At the DFT (r2SCAN) level, wurtzite AlN with Mg on 16.7% of the cation sites and Hf on 16.7% of the cation sites ((0001) film at -3% biaxial strain, one quasi-random Al32Mg8Hf8N48 cell, single domain) (remark: the same calculation in r2SCAN+rVV10 missed its lab check) shows a piezoelectric constant d33,f of a clamped film (along its normal) of 4.57 pm/V.
According to r²SCAN+rVV10, polar o-Hf<sub>0.5</sub>Zr<sub>0.5</sub>O<sub>2</sub> co-doped on the cation sublattice with La (6.25%) and P (6.25%) (stress-free, one quasi-random Hf14Zr14La2P2O64 cell, single domain, axis 1 the long one and 3 along the polarization as counted from fluorite) (remark: not checked against measurements; the polar phase is strongly distorted; a more distorted form of the stress-free polar phase is lower; functionals disagree widely) has a piezoelectric constant d33,f of a clamped film (along c) of -5.73 pm/V.
According to r²SCAN+rVV10, polar orthorhombic (Pca21) HfO2 with Al on 12.5% of the cation sites and compensating vacancies on 3.12% of the O sites ((001) film at +2% biaxial strain, one quasi-random Hf28Al4O62 cell, single domain, axis 1 the long one and 3 along the polarization as counted from fluorite) (remark: not checked against measurements; a more distorted form of the stress-free polar phase is lower) has a piezoelectric constant d33,f of a clamped film (along its normal) of -9.47 pm/V.
At the DFT (r2SCAN) level, yttrium-doped Hf<sub>0.5</sub>Zr<sub>0.5</sub>O<sub>2</sub> in the polar Pca2_1 phase, Y on 6.25% of cation sites with compensating V_O on 1.56% of O sites ((001) film at -3% biaxial strain, one quasi-random Hf15Zr15Y2O63 cell, single domain, axis 1 the long one and 3 along the polarization as counted from fluorite) (remark: not checked against measurements; functionals disagree widely) shows a piezoelectric constant d33,f of a clamped film (along its normal) of -0.95 pm/V.
At the DFT (LDA) level, polar orthorhombic HfO<sub>2</sub> (space group 29) with a cation-site Ti fraction of 6.25% ((111) film at -1% biaxial strain, one quasi-random Hf30Ti2O64 cell, single domain, axis 1 the long one and 3 along the polarization as counted from fluorite) (remark: not checked against measurements) shows a piezoelectric constant d33,f of a clamped film (along its normal) of -1.29 pm/V.
At the r²SCAN+rVV10 level, ferroelectric orthorhombic (Pca2_1) Hf<sub>0.5</sub>Zr<sub>0.5</sub>O<sub>2</sub> with 1.56% uncompensated oxygen vacancies (per O site) ((001) film at 0% biaxial strain, one quasi-random Hf16Zr16O63 cell, single domain, axis 1 the long one and 3 along the polarization as counted from fluorite) (remark: not checked against measurements) shows a piezoelectric constant d33,f of a clamped film (along its normal) of -4.54 pm/V.
At the r²SCAN+rVV10 level, polar orthorhombic Hf<sub>0.5</sub>Zr<sub>0.5</sub>O<sub>2</sub> (space group 29) with a cation-site C fraction of 12.5% (stress-free, one quasi-random Hf14Zr14C4O64 cell, single domain, axis 1 the long one and 3 along the polarization as counted from fluorite) (remark: not checked against measurements; functionals disagree widely) shows a piezoelectric constant d33,f of a clamped film (along c) of -1.49 pm/V.
At the r²SCAN+rVV10 level, bismuth-doped ZrO<sub>2</sub> in the polar Pca2_1 phase, Bi on 12.5% of cation sites with compensating V_O on 3.12% of O sites (stress-free, one quasi-random Zr28Bi4O62 cell, single domain, axis 1 the long one and 3 along the polarization as counted from fluorite) (remark: not checked against measurements) shows a piezoelectric constant d33,f of a clamped film (along c) of -6.66 pm/V.